Calculations on Zr$_{6}$SiBr$_{12}$ (space group R$\bar{3}$, no. 148) with HSE06 yield a computed band gap E$_{g}$ of 0.4 eV.

With DD-r²SCANH with spin-orbit coupling, we obtain for CuBe$_{2}$GaSe$_{4}$ (space group I$\bar{4}$2m, no. 121) a computed band gap E$_{g}$ of 2.9 eV.

With HSE06, we obtain for Gd$_{10}$Lu$_{3}$Sc$_{3}$O$_{24}$ (space group R$\bar{3}$, no. 148) a computed band gap E$_{g}$ of 5.1 eV.

With HSE06, we obtain for Ag$_{2}$BiCuAl$_{4}$O$_{12}$ (space group Pmmm, no. 47) a computed band gap E$_{g}$ of 2.0 eV.

With B3LYP, we obtain for BiAu$_{17}$Al$_{18}$S$_{36}$ (space group Amm2, no. 38) a computed band gap E$_{g}$ of 0.7 eV.

Calculations on K$_{2}$Mo$_{3}$S$_{4}$ (space group R$\bar{3}$, no. 148) with HSE06 yield a computed band gap E$_{g}$ of 0.9 eV.

With HSE06, we obtain for BiNbO5 (space group Cc) a computed band gap E$_{g}$ of 2.2 eV.

With r²SCAN+rVV10, we obtain for Sr$_{11}$Sb$_{4}$Te$_{5}$ (space group Cc, no. 9) a computed band gap E$_{g}$ of 1.8 eV.

Calculations on MgB$_{12}$H$_{12}$ (space group R3, no. 146) with r2SCAN yield a computed band gap E$_{g}$ of 5.5 eV.

Calculations on AgNb$_{2}$F$_{12}$ (space group P$\bar{1}$, no. 2) with HSE06 yield a computed band gap E$_{g}$ of 3.2 eV.

Calculations on Ag$_{2}$ZnO$_{4}$ (space group Fddd, no. 70) with HSE06 yield a computed band gap E$_{g}$ of 1.7 eV.

Calculations on LiTlCuInS$_{4}$ (space group I$\bar{4}$, no. 82) with HSE06 yield a computed band gap E$_{g}$ of 1.2 eV.

With HSE06, we obtain for CaMo$_{3}$S$_{4}$ (space group P$\bar{1}$, no. 2) a computed band gap E$_{g}$ of 1.9 eV.

Calculations on Ca11ZrC24 (space group P-1) with r2SCAN yield a computed band gap E$_{g}$ of 0.1 eV.

Calculations on CuInS$_{2}$ (space group P1, no. 1) with PBE0 yield a computed band gap E$_{g}$ of 1.6 eV. In the lab, CuInS2 (chalcopyrite, I-42d) shows a band gap of 1.55 eV.

With B3LYP, we obtain for MgCd$_{11}$Zn$_{11}$BeO$_{24}$ (space group P1, no. 1) a computed band gap E$_{g}$ of 2.1 eV.